We ran rev-vdW-DF2 on the Sc-Ag compound ScAg₅ (P4/mmm) (remark: doubtful: it includes the strain energy of another functional's geometry) and found that its energy of formation is -0.1 eV/atom.

When BiIn₂O₈Sb (Immm) is calculated with vdW-DF-C09, the energy of formation is -1.4 eV/atom.